Calculated properties

## TiO2(101) (anatase, clean surface), surface Ti atom (bonded to 5 O and H; 0.8 Å below the adsorbate-free surface's top heavy atom) beside intact adsorbed SiH3(NiPr2), coverage 0.86 × 10¹⁴ cm⁻²
r²SCAN ΔSCF on r²SCAN+rVV10 geometries results
remark: its lab check passed, but had no case like this; less sure for a transition metal in a compound
initial-state part of the Ti 2p3/2 shift (relative to the substrate's own line): -0.32 eV